Within r2SCAN meta-GGA, an O atom (bonded to 1 In and 3 Zn; 3.89 Å from the defect) at an O vacancy (charge +2; the missing O was bonded to 2 In and 1 Zn; nearest metals In at 2.1 Å, Zn at 2.2 Å, In at 2.3 Å, Zn at 2.6 Å and Zn at 3.2 Å) in amorphous In-Zn oxide (In:Zn = 1:2) (remark: not checked against measurements; a learned potential made the glass; without the cell's charged background, about 0.2 eV higher per unit of positive charge; with the core hole its sign may differ) is found to have an O 1s binding energy shift in the initial-state approximation, relative to the O mean in the pristine film of -0.35 eV and an initial-state oxygen 1s core-electron binding energy minus that of the same atom without the defect of -0.22 eV. the (EtCp)Rh(CO)2 + CH3SH gas-phase protolysis to Rh(CH3S)(CO)2 + EtCpH (EtCpH: 1-ethylcyclopentadiene) was studied in ωB97X-D3(BJ), where its r_Rh–S (new bond in product 1) equals 2.26 Å, its Mayer bond order (MBO) of the newly formed Rh–S bond in the first product equals 0.79, its partial atomic charge (Hirshfeld) on Rh in product 1 equals 0.16 e, its H–C internuclear separation for the new bond in the second-listed product equals 1.11 Å and its MBO of the newly formed H–C bond in product 2 equals 0.92. Within HSE06 (partly with r²SCAN force constants) + T-matrix and Boltzmann transport, Hf_Ga in cubic gallium arsenide (1 × 10²⁰ cm⁻³ neutral defects, each with 1 unpaired spin) (remark: the same calculation in r2SCAN missed its lab check; leaves out scattering by the defect's spin or reorientation; from a small supercell, whose images affect the defect strongly; the force constants are rough) is found to have a phonon thermal conductivity at 300 K with mean free paths limited to 20 nm by boundary scattering of 5.61 W/m-K, a phonon thermal conductivity at 300 K with mean free paths limited to 100 nm by boundary scattering of 10.3 W/m-K and a phonon thermal conductivity at 300 K with mean free paths limited to 1000 nm by boundary scattering of 16.0 W/m-K. Within r²SCAN on r²SCAN+rVV10 geometries, HfS2 (P-3m1) with Nb on 2.08% of the Hf sites (3.1×10²⁰ cm⁻³) (bulk layered crystal, periodic array of neutral dopants, at the undoped r2SCAN+rVV10 lattice, site symmetry 2/m, no spin-orbit coupling) (remark: not checked against measurements) is found to have a computed host bandgap before doping of 1.388 eV. Within rev-vdW-DF2, chemisorbed F on stepped Mo(321) (least tightly bound of 6 adsorbed F per cell (10.8 per nm²), on its energetically most favorable site, with the others kept on the surface) is found to have a signed vertical distance of F above the clean slab's top atoms of 0.43 Å, a r(F–nearest Mo) of 2.12 Å, a minimum separation between this F and the remaining F adatoms of 2.73 Å and a QTAIM charge of F of -0.70 e. Within r²SCAN+rVV10 with HSE06 band edges, Sc_Cd in wurtzite cadmium sulphide (μ_i = μ_i(pure element) for every species) (remark: not checked against measurements) is found to have a defect formation enthalpy with the Fermi energy at midgap of -3.12 eV and a most stable charge state with the Fermi level at midgap of 1 e. Within HSE06 hybrid DFT, V_O defect in the interface region of HfO2 on GaN(0001) (3.0 Å into amorphous HfO2 from interface 1 (Ga face, (0001), of GaN), site bonded to 3 Hf) (remark: one site in one model; the defect moves or rebonds away from this site) is found to have a net spin moment, q = +1 of 1 μB, a d_min(Hf–Hf) across the vacancy, q = +1 of 2.85 Å and a peak single-atom spin from Hirshfeld population analysis, on Hf, in the +1 charge state of 0.36 μB. B3-type AlN with cation-site occupancies of 4.17% Be and 4.17% Ti (σ = 0, single SQS configuration, Al44Be2Ti2N48) was studied in r²SCAN+rVV10, where its average Bader charge per Al atom equals 2.49 e, its average Bader charge per Ti atom equals 2.03 e, its average Bader charge per Be atom equals 1.73 e and its average Bader charge per N atom equals -2.44 e. Within binary-encounter-Bethe (BEB) theory on G0W0 levels//ωB97X-D3(BJ), gaseous Co(vtms)(CO)2(NO) (name: dicarbonyl(nitrosyl)(vinyltrimethylsilane)cobalt) (remark: not checked against measurements; spin-contaminated) is found to have a peak electron-impact TICS of 31.0 Å² and an electron kinetic energy at the ionisation cross-section peak (E_peak) of 83 eV. Within one-shot HSE06 on r²SCAN+rVV10 orbitals and geometries, a free-standing (-111) film of 6 cation layers cut from monoclinic (P21/c) HfO2 (with 2 H2O taken up on each face, doped with 2 La for Hf and 1 O vacancy per 44 Å² cell, dopants in the middle layers) (remark: not checked against measurements; sensitive to the arrangement of H; the k-mesh can miss a band edge) is found to have an ionization energy (IE) on the side with the higher vacuum energy of 7.39 eV, an ionization potential (IP) at the face with the lower vacuum level of 7.08 eV, an electron affinity χ on the side with the higher vacuum level of 2.35 eV, an EA (lower-vacuum-level face) of 2.03 eV and a computed E_g (counting any surface states) of 5.0 eV. Within r2SCAN meta-GGA, Cu_Al in Al3GaP4 (space group P-43m) (chemically ordered alloy) (remark: this charge state isn't settled) is found to have a net atomic charge of Cu from Bader analysis, defect charge state 0 of 0.39 e. Within HSE06 on r²SCAN+rVV10 geometries, neodymium-doped HfO2, monoclinic P21/c polymorph, 6.25% cation-site substitution, 1.56% of O sites vacant as compensation (in-plane lattice fixed to the polar phase's (001) plane at -2% biaxial strain, most stable orientation of this phase, one Hf30Nd2O63 special quasirandom structure) (remark: not checked against measurements; 4f levels left out) is found to have a HOMO energy relative to the polar Pca2_1 film, anion-aligned of -0.10 eV and a ΔE_C relative to the polar Pca21 film (aligned at the anions) of 0.05 eV. Within PBEsol on HSE06 geometries, Ca_Ga in β-gallium(III) oxide (charge 0, spin 1/2, on the Ga site with 6 O at a mean 2.00 Å, about C1 symmetry, nucleus: Ga with 6 O at 1.94 to 2.08 Å, 4.41 Å from the atom with the most spin) is found to have a ⁶⁹Ga nuclear quadrupole coupling eQV_zz/h of 11.4 MHz and an atomic spin population (Voronoi partitioning) of 0.000 electrons. The reaction H2O → OH* + H* (dissociative adsorption) on Co(0001) clean surface (lateral cell area of 0.84 nm²) was studied in rev-vdW-DF2//r²SCAN+rVV10 (remark: r2SCAN+rVV10 missed its lab check on barriers), where its activation barrier relative to the adsorbed state equals 0.93 eV, its ΔE‡ measured from the infinitely separated reactants equals 0.50 eV and its activation energy of the reverse reaction equals 1.45 eV. the reaction Rh(CH2CHCH)* → Rh* + CH2CHCH* on Al/Rh-terminated RhAl(110) precovered with 11.9 Al per nm² (1.01 nm² cell) was studied in rev-vdW-DF2 (remark: this method missed its lab check on clean surfaces' barriers; the saddle has no imaginary mode on a rigid slab; the surface itself rearranges), where its reaction barrier measured from the adsorbed reactant equals 0.48 eV and its reverse activation energy relative to the separately adsorbed products equals 0.93 eV. interstitial B at the Σ9 (221)[1-10] symmetric tilt grain boundary in fluorite CoSi2 (0.79 solute atoms per nm²) was studied in LAK + Landauer transport (remark: the same calculation in r2SCAN missed its lab check on pure metals' clean boundaries; the solute hardly binds there; the solute's site lies off the boundary plane; may not be converged), where its impurity-induced excess boundary resistance (resistance × area) equals 0.040 fΩ m². Within r2SCAN meta-GGA, V_Rh–N_i in Rh2Si (space group Pnma) (vacant Rh 4c position whose closest neighbor is Si, 2.47 Å away) is found to have a relaxation volume in a 192-site supercell of 1.8 Å^3, a distance from the point-defect atom to the closest silicon atom of 1.77 Å, a distance from the N defect atom to the center of the vacant site of 1.62 Å and a Bader charge on the N point-defect atom of -1.80 e. Within HSE06 (relaxed in HSE06), amorphous indium gallium zinc oxide (In:Ga:Zn = 2:2:1 in atomic ratio) with interstitial hydrogen (168-atom supercell, sample 7) (remark: a learned potential made the glass; the activation energy is too high, to judge by measurements) is found to have a long-range migration barrier from the lowest-energy site, charge state +1 of 1.12 eV. P_Si in zircon-type ZrSiO4 (charge -2, spin 1/2, about C1 symmetry, nucleus: O with 1 P at 1.83 Å and 2 Zr at 2.04 to 2.09 Å, 1.83 Å from the atom with the most spin) was studied in HSE06 hybrid DFT (remark: this charge is never the stable one; the sign means little, as η is near 1), where its ¹⁷O quadrupole coupling constant equals -2.88 MHz and its EFG asymmetry parameter η equals 0.92. Within r²SCAN-D4//ωB97X-D3(BJ), the gas-phase ligand exchange MoCp2Cl2 + AlH3 → MoHCpCl2 + AlH2Cp (remark: not checked against measurements; a lower saddle may exist) is found to have a relative enthalpy of the triplet transition state for step 1 of 2 at 298 K (separated reactants = 0) of -11.9 kJ mol⁻¹. BP (F-43m) with Se on 6.25% of the P sites (2.7×10²¹ cm⁻³) (periodic array of neutral dopants, at the undoped r2SCAN lattice, no spin-orbit coupling) was studied in LAK on r²SCAN geometries (remark: the same calculation in HSE06 missed its lab check), where its ε_F − ε_v equals 2.183 eV, its m*_opt (electrons) equals 0.461 m_0 and its ħω_p equals 2.83 eV. Within HISS, an O vacancy near the interface of SiO2 on Si(001) (model 3) (1.8 Å into the amorphous SiO2 from interface 1, at a site bonded to 2 Si, Fermi level at the VBM of Si, against O2 molecules) (remark: one site in one model; not checked against measurements) is found to have a defect formation energy in charge state 0 of 5.44 eV. An O atom (bonded to 3 In and 1 Zn; 3.57 Å from the defect) at interstitial H (charge -1; as H on metal; nearest metals In at 1.8 Å, In at 1.9 Å, Zn at 2.8 Å, Ga at 2.9 Å and Zn at 3.2 Å) in amorphous In-Ga-Zn oxide (In:Ga:Zn = 5:1:3) was studied in LAK on r²SCAN geometries (remark: such values missed their lab check; a learned potential made the glass; usually not the lowest form at this charge), where its oxygen-17 quadrupolar coupling C_Q equals 1.26 MHz. The reaction Si-O + H2S → Si-SH + H-O of one molecule with one Si-O bond in phosphosilicate glass with one P to eight Si (modelled as Si32P4O74) (at one 1.63 Å bond picked for a low transition state, with the attacked Si bonded to 4 O, and the leaving O to 2 Si at an angle of 127° to the bond, at the transition state) was studied in r²SCAN+rVV10 (remark: the glass is a bond-switching model), where its imaginary frequency ν‡ with the rest of the glass network frozen equals 729 cm⁻¹, its d(Si–O) between the attacked and leaving atoms equals 1.82 Å, its distance between the attacked Si and the S of the molecule equals 2.43 Å, its separation between the incoming molecule's S and the transferred H equals 1.59 Å and its O(leaving)–H(transferred) distance equals 1.23 Å.